DFT results

O4 V1 W1 (P2/c) by r2SCAN+U -> largest local moment 2.13 Bohr magnetons, spontaneous magnetization 0.00 T, magnetic energy difference ΔE = E_other − EFM (lowest-energy other order) -30.9 meV per magnetic atom
MnAl3Si2As3Se (R3m) by DFT-HSE06 -> largest local moment 4.36 Bohr magnetons, spontaneous magnetization 0.00 T, magnetic energy difference ΔE = E_other − EFM (lowest-energy other order) -51 meV per magnetic atom
vanadium(IV) oxide (I4/m) by r2SCAN+U -> largest local moment 0.80 Bohr magnetons, spontaneous magnetization 0.32 T, magnetic energy difference ΔE = E_other − EFM (lowest-energy other order) 8 meV per magnetic atom
Ni1 V6 Zn1 (Pm-3) by DFT-r2SCAN (remark: the magnetic order is undecided) -> largest local moment 0.65 Bohr magnetons, spontaneous magnetization 0.00 T, absolute DOS spin polarization at EF 0.00 %, magnetic energy difference ΔE = E_other − EFM (lowest-energy other order) -1 meV per magnetic atom
Mg1 O4 Si1 V1 (Imma) by r2SCANh -> largest local moment 2.13 Bohr magnetons, spontaneous magnetization 0.00 T, magnetic energy difference ΔE = E_other − EFM (lowest-energy other order) -262 meV per magnetic atom
Cu2Zn3(AsO4)3 (P-1) by r2SCAN+U (remark: the magnetic order is undecided) -> largest local moment 0.67 Bohr magnetons, spontaneous magnetization 0.04 T, magnetic energy difference ΔE = E_other − EFM (lowest-energy other order) 0.0 meV per magnetic atom
Cu2NiSnO4 (P2/m) by r2SCAN+U -> largest local moment 1.69 Bohr magnetons, spontaneous magnetization 0.00 T, magnetic energy difference ΔE = E_other − EFM (lowest-energy other order) -4 meV per magnetic atom
Al1 La3 S7 Ti1 (P63) by DFT-r2SCAN (remark: the magnetic order is undecided) -> largest local moment 1.22 Bohr magnetons, spontaneous magnetization 0.08 T, magnetic energy difference ΔE = E_other − EFM (lowest-energy other order) 0.0 meV per magnetic atom